Computed values

crystal; system; theory; remark; EB(O 1s) − ⟨EB(O 1s, defect-free film)⟩ [eV]
amorphous InGaZnO4 (cooled at 270 K/ps); "O atom (neighbours Zn at 1.88 Å (which has 4 O), Zn at 1.96 Å (4 O), Zn at 2.00 Å (3 O), Zn at 2.02 Å (4 O); 3.57 Å from the defect) at an O vacancy holding one H (charge -1; as H on metal; the missing O was bonded to 1 In, 1 Ga and 2 Zn; nearest metals Zn at 1.7 Å, Zn at 1.8 Å, Ga at 1.8 Å, In at 2.6 Å and Zn at 3.3 Å)"; LAK ΔSCF on r2SCAN geometries; "not checked against measurements; a learned potential made the glass; it may ionize in a larger cell; metals trap two of the electrons, and in HSE06 such forms are almost never as stable as charge +1; without the cell's charged background, about 0.2 eV higher per unit of positive charge"; -0.48